Calculated properties

The reaction Si-O + H2 → Si-H + H-O of one molecule with one Si-O bond in amorphous phase of ZrSiO4 (at one 1.61 Å bond of the attacked SiO4 unit, selected for low transition-state energy, the leaving O bridging 1 Si and 1 Zr at an angle of 126°) was studied in r2SCAN on r2SCAN+rVV10 geometries (remark: the same calculation in r2SCAN+rVV10 missed its lab check on reaction energies; a learned potential made the glass; the search is unsure in glasses with a metal; the attacked bond doesn't fully break), where its Δ_rE relative to the infinitely separated molecule and glass, negative if exoergic equals 1.02 eV.

the aqueous cleavage of the In-N bond of In(OH)F(H2O)-NHIn(OH)2(H2O) (a cluster model of InN) by HF2⁻ (3 further explicit waters, etchant at 1 mol/L, a path on which the metal first binds the new group) was studied in ωB97M-V/SMD//B3LYP-D4 (remark: this method missed its lab check; includes the metal's uptake of water; the metal may hold too few waters; forms with a further bridge, which can be much lower, were left out), where its ΔE_TS1 for In–F bond formation and In–O bond cleavage vs. separated reactants equals -121.1 kJ/mol.

Within ωB97X-D3(BJ), the transition state of the gas-phase abstraction Mo(N(CH3)2)4 + CH3 → Mo(CH3NCH2)(N(CH3)2)3 + CH4 (doublet PES) is found to have a magnitude of the imaginary vibrational frequency of 1270 cm⁻¹, a molybdenum–carbon interatomic distance for the additional bond joining the reactants of 2.34 angstrom, a Mayer bond index of the additional Mo–C bond joining the two reactants of 0.73, a sum of Hirshfeld charges on the atoms of the first reactant of 0.09 e and an α minus β electron population on the first reactant's atoms of 1.00.

A C atom (bonded to H and 2 C, and to Ni of the surface) of intact adsorbed Ru(EtCp)2 on clean (010) face of orthorhombic NiSi (Pnma, shortest axis b) (surface coverage 0.44 nm⁻²) was studied in PBEsol ΔSCF on r2SCAN+rVV10 geometries (remark: its lab check passed, but had no case like this; the thin slab distorts; the surface is metastable, as it has a lower form; partly dissociated, with a bond stretched by over 18%), where its BE(C 1s) relative to the Fermi edge with single-line experimental calibration equals 284.23 eV.

Within transition-state theory on rev-vdW-DF2//r2SCAN+rVV10, the reaction O-H* + Si2Cl6 + H2O → O-Si(SiCl3)Cl2* + HCl + H2O (first ligand exchange; SiCl3 = trichlorosilyl) on hydroxylated α-cristobalite SiO2(101) (single silanols, 4.9 OH/nm²) (slab area 1.63 nm² per cell) (remark: r2SCAN+rVV10 missed its lab check on barriers; the products lie above the transition state) is found to have a log10(k/s⁻¹) from the adsorbed state at 100 °C of 4.2, a log10(k/s⁻¹) from the adsorbed state at 200 °C of 5.6, a log10(k/s⁻¹) from the adsorbed state at 300 °C of 6.4 and a log10(k/s⁻¹) from the adsorbed state at 400 °C of 7.0.

Zinc on a lattice site next to a chromium interstitial defect (Zn_Si–Cr_i) in Si (silicon) (charge 0, spin 2, about Cs symmetry, nucleus: Si with 4 Si at 2.33 to 2.42 Å and 1 Cr at 2.54 Å, 2.54 Å from the atom with the most spin, mean of 2 alike) was studied in DD-PBE0 on HSE06 geometries, where its Voronoi spin population of the atom equals 0.080 electrons.

Within r2SCAN with semicore states, a Zn atom (bonded to 5 O at 2.01 to 2.34 Å) in amorphous Ga-Zn oxide (Ga:Zn = 1:5) (defect-free, quenched sample 5) (remark: such values missed their lab check; a learned potential made the glass; the sign means little, as η is near 1) is found to have a C_Q (e²qQ/h) of ⁶⁷Zn of -14.0 MHz.

Within binary-encounter-Bethe (BEB) theory on G0W0 levels//ωB97X-D3(BJ), gaseous Rh(Me-amd)(CO)2 (name: dicarbonyl(N,N'-dimethylacetamidinato)rhodium) (remark: not checked against measurements) is found to have a peak value of the total electron ionisation cross-section Q_ion of 28.4 Å² and a peak position of the electron-impact ionization cross section of 79 eV.

Within r2SCAN+rVV10, the reaction Si-C + H2S → Si-SH + H-C of one molecule with one Si-C bond in silicon oxycarbide (amorphous, 9 at% C, 0 at% H, model formula Si42C10O64) (scissile bond 2.05 Å, one site picked for a low-lying TS, Si reaction center bound to 2 O and 2 C, departing C bound to 4 Si at 100°, 101° and 113° from the scissile bond) (remark: this method missed its lab check on reaction energies; the glass is a bond-switching model) is found to have a Δ_rE relative to the infinitely separated molecule and glass, negative if exoergic of 0.12 eV.

Within r2SCAN+rVV10, the polar Pca2₁ phase of HfO2 with 6.25 cat.% Gd and compensating vacancies on 1.56% of O sites ((111) film with ε_xx = ε_yy = -2% in the film plane, one Hf30Gd2O63 SQS supercell, homogeneous reversal, former spacer layers carrying the polarization afterwards and former polar layers acting as spacers) (remark: not checked against measurements) is found to have an energy barrier for polarization reversal of 61.2 meV per formula unit, a ΔE between final and initial polarization states, E_final − E_initial, with dopants kept on their original sites of 19.3 meV per formula unit, a switched charge density along c divided by two (P_s) of 53.3 μC/cm² and an out-of-plane spontaneous polarisation of 31.7 μC/cm².

Within PBEsol on r2SCAN geometries, Mg substituted at the W position in non-crystalline W50Si20N30 (averaged over sites) (remark: not checked against measurements; a learned potential made the glass; other atoms move most in some hops; some hops end in hardly any well; sites were chosen for an easy hop of the host's atom) is found to have a ΔE‡ for the hop into a neighboring W vacancy of 0.34 eV.

Within optB88-vdW//rev-vdW-DF2, Al(C2H5)3* → Al(C2H5)2* + C2H5* over NiAl(110) terminated by Al and Ni, acac precoverage 1.2 nm⁻² (1.64 nm² cell, acac: acetylacetonate) (remark: the same calculation in rev-vdW-DF2 missed its lab check on clean surfaces' barriers; the clean surface's cell may differ in width) is found to have a ΔE_a,app (covered − clean), with gas-phase reference states of -0.04 eV.

The band of the wag of CH2 bonded to C and Si (mixed with the rock of CH3 bonded to C; twist of CH2 bonded to C and Si; 2 modes per cell) at the reacting site after the step O-H* + Si(nPr)Cl3 → O-Si(nPr)Cl2* + HCl on hydroxylated α-Al2O3(0001) (15.3 bridging OH/nm²) (supercell cross-section 1.4 nm²) was studied in r2SCAN+rVV10 (remark: the product may have lower forms), where its contrib. of named motion to band equals 41 %.

gaseous BH3(thf) (name: trihydrido(tetrahydrofuran)boron) was studied in binary-encounter-Bethe (BEB) theory on Hartree-Fock orbitals with an ωB97M-V threshold (remark: this method missed its lab check), where its peak value of the total electron ionisation cross-section Q_ion equals 14.0 Å².

Within HSE06 hybrid DFT, a technetium substitutional on silicon (TcSi) in beta-silicon nitride (P6_3/m, #176) (charge 0, spin 1/2, about Cs symmetry, nucleus: N with 2 Si at 1.70 to 1.71 Å and 1 Tc at 1.90 Å, 1.9 Å from the atom with the most spin, mean of 2 alike) is found to have a smallest-magnitude principal value of the ¹⁴N hyperfine tensor of -4.51 MHz, a ¹⁴N A-tensor eigenvalue of intermediate magnitude of -4.66 MHz, a largest-magnitude principal component of the nitrogen-14 hyperfine interaction of 10.9 MHz and a core-polarization contribution to the ¹⁴N isotropic hyperfine coupling constant of -4.30 MHz.

H abstraction from CH3CH2OH* forming CH3CHOH* and H* on Ru(0001) functionalized with 2.5 acac per nm² (1.59 nm² cell, acac: acetylacetonate) was studied in rev-vdW-DF2 (remark: this method missed its lab check on clean surfaces' barriers; any barrier to entering the layer is left out), where its apparent activation barrier, referenced to the gas-phase reactant equals 0.01 eV.